Computed values

silver subfluoride (Ag2F) (P-3m1), (01-11) face / RPBE (remark: on (01−11), nearest to Ag) / barrier to splitting gaseous O2 in RPBE: 2.03 eV / transition-state energy for splitting O2 in RPBE: 2.03 eV / energy of O2's fragments side by side in RPBE: 1.18 eV
ZnPtHf (001) (Cmcm) / GGA-PBEsol / surface energy: 1.80 J/m2
AgTe3 (211) (Im-3m) / r2SCAN+rVV10 / work function: 4.81 eV
ZrTa63N64 (Fm-3m) / r²SCAN / volume: 10.7 Å³/atom
Sn3Ti2O10 (P-421m) / r2SCAN+rVV10 / density: 5.97 g/cm³ / energy above competing phases: 21 meV/atom / cohesive energy: 5.75 eV/atom
CaSi7N10 (Pc) / r²SCAN / shear modulus: 96 GPa / Young's modulus: 242 GPa
Ta3Nb2Re (Cmmm) / r²SCAN / elongation of the equilibrium shape: 1.01 / flatness of the equilibrium shape: 1.007 / mean surface energy of the equilibrium shape: 2.74 J/m² / formation energy of a 5 nm particle: 0.190 eV per atom / sphericity of the equilibrium shape: 0.95
Zr2B (R-3m) / r2SCAN+rVV10 / bulk modulus: 127 GPa
TlHoTe2 (R-3m) / r2SCAN+rVV10 (remark: 4f moments left out) / net moment: 0.00 μB/atom
TaRuB (Pmma) / r2SCAN+rVV10 / bulk modulus: 313 GPa
Sr2La2O5 (Cmce) / r²SCAN / static permittivity: 30.1
Co2Th3Si3 (Cmcm) / r²SCAN / shear modulus: 44 GPa / Young's modulus: 118 GPa